Computed values

[r²SCAN + T-matrix] diamond (C), selenium substitutional, defect charge of +2 (remark: not checked against measurements): phonon-scattering resonance frequency f_res = 8.9 THz
[HSE06 (partly with r²SCAN force constants) + T-matrix] 3C-SiC (F-43m), I on C's site, charge +3 (remark: not checked against measurements; the defect's scattering is probably a little low; a weak resonance can come from the cell's size; from a small supercell, whose images affect the defect strongly): phonon-scattering resonance frequency f_res = 4.0 THz